First-principles data

Compound & System & Method & Remark & Minimum Cl-Ga distance between adsorbate Cl and surface Ga [Å] & Minimum Ta-F distance between adsorbate Ta and surface F [Å] & Largest Ta-Cl bond length change, adsorbed minus free molecule [Å] \\
\hline
TaCl$_{5}$* on β-Ga$_{2}$O$_{3}$(010) fluorinated with 2.9 on-top and 8.7 bridging F per nm² & molecularly adsorbed at 0.73 per nm² & r²SCAN+rVV10 & the surface is metastable, as it has a lower form & 2.40 & 2.01 & 0.252 \\